Task: estimate the r²SCAN+rVV10 result for a pseudomorphic Cu overlayer on Pt(110).
Answer: biaxial misfit strain relative to the film's own fcc (110) plane (tensile positive) 10.2 %

Q: What does r²SCAN+rVV10 give for a pseudomorphic Os overlayer on Re(0001)?
A: The ε = (a∥ − a0)/a0, with a0 from the film's own hcp (0001) is 0.8 %.

Q: What does r²SCAN+rVV10 give for pseudomorphic Pb/ML-MoS2, where ML denotes a single layer of MoS2?
A: The biaxial misfit strain relative to the film's own fcc (111) plane (tensile positive) is -9.4 %.

Q: What does r²SCAN+rVV10 give for pseudomorphic Ni on fcc Co(110)?
A: The biaxial misfit strain relative to the film's own fcc (110) plane (tensile positive) is 1.1 %.

Q: What does r²SCAN+rVV10 give for coherently strained Pd on TiN(111) with a full O monolayer where the next N layer would sit?
A: The biaxial misfit strain relative to the film's own fcc (111) plane (tensile positive) is 8.6 %.

Q: What does r²SCAN+rVV10 give for a pseudomorphic Ti overlayer on Rh(111)?
A: The ε = (a∥ − a0)/a0, with a0 from the film's own hcp (0001) is -8.5 %.

Task: estimate the r²SCAN+rVV10 result for a pseudomorphic Ti overlayer on Ag(100).
Answer: lattice mismatch strain of the film against fcc (100) at the same volume per atom (positive if the film is stretched) -0.4 %

Task: estimate the r²SCAN+rVV10 result for pseudomorphic Zn on Pd(111).
Answer: ε = (a∥ − a0)/a0, with a0 from the film's own hcp (0001) 6.0 % and lattice mismatch strain of the film against fcc (111) at the same volume per atom (positive if the film is stretched) 1.2 %

Q: What does r²SCAN+rVV10 give for a coherently strained Os film on bare TiC(100)?
A: The in-plane misfit strain with respect to bcc (100) of the same atomic volume (positive in tension) is 0.8 %.

Q: What does r²SCAN+rVV10 give for a pseudomorphic Zn overlayer on Al(110)?
A: The lattice mismatch strain of the film against fcc (110) at the same volume per atom (positive if the film is stretched) is 3.7 %.

Task: estimate the r²SCAN+rVV10 result for a pseudomorphic V overlayer on Au(110).
Answer: lattice mismatch strain of the film against fcc (110) at the same volume per atom (positive if the film is stretched) 9.4 %

Task: estimate the r²SCAN+rVV10 result for a pseudomorphic Rh overlayer on Mo(100).
Answer: biaxial misfit strain relative to the film's own fcc (100) plane (tensile positive) 17.3 % and in-plane misfit strain with respect to bcc (100) of the same atomic volume (positive in tension) 4.5 %

Task: estimate the r²SCAN+rVV10 result for pseudomorphic Zn on bare ZrN(100).
Answer: in-plane misfit strain with respect to bcc (100) of the same atomic volume (positive in tension) 6.0 %

Q: What does r²SCAN+rVV10 give for pseudomorphic Rh on bare TiC(100)?
A: The biaxial misfit strain relative to the film's own fcc (100) plane (tensile positive) is 14.1 % and the in-plane misfit strain with respect to bcc (100) of the same atomic volume (positive in tension) is 1.6 %.

Q: What does r²SCAN+rVV10 give for a pseudomorphic Fe overlayer on W(110)?
A: The epitaxial strain vs. relaxed bcc (110) of the film material (tension > 0) is 10.7 %.

Task: estimate the r²SCAN+rVV10 result for a pseudomorphic Cu overlayer on Ir(110).
Answer: biaxial misfit strain relative to the film's own fcc (110) plane (tensile positive) 7.7 %

Task: estimate the r²SCAN+rVV10 result for a pseudomorphic Ti overlayer on Zr(0001).
Answer: ε = (a∥ − a0)/a0, with a0 from the film's own hcp (0001) 10.4 %

Task: estimate the r²SCAN+rVV10 result for a pseudomorphic Co overlayer on V(100).
Answer: in-plane misfit strain with respect to bcc (100) of the same atomic volume (positive in tension) 7.7 %

Q: What does r²SCAN+rVV10 give for a pseudomorphic Os overlayer on Ag(100)?
A: The in-plane misfit strain with respect to bcc (100) of the same atomic volume (positive in tension) is -4.9 %.

Q: What does r²SCAN+rVV10 give for pseudomorphic Mg on V(100)?
A: The lattice mismatch strain of the film against fcc (100) at the same volume per atom (positive if the film is stretched) is -6.1 %.

Task: estimate the r²SCAN+rVV10 result for pseudomorphic Ni on monolayer h-BN.
Answer: biaxial misfit strain relative to the film's own fcc (111) plane (tensile positive) 2.0 %

Q: What does r²SCAN+rVV10 give for a pseudomorphic Ti overlayer on Ta(100)?
A: The in-plane misfit strain with respect to bcc (100) of the same atomic volume (positive in tension) is 1.3 %.

Task: estimate the r²SCAN+rVV10 result for a pseudomorphic Pt overlayer on Zn(0001).
Answer: biaxial misfit strain relative to the film's own fcc (111) plane (tensile positive) -6.5 %

Task: estimate the r²SCAN+rVV10 result for a coherently strained Ti film on bare MgO(100).
Answer: lattice mismatch strain of the film against fcc (100) at the same volume per atom (positive if the film is stretched) 2.4 %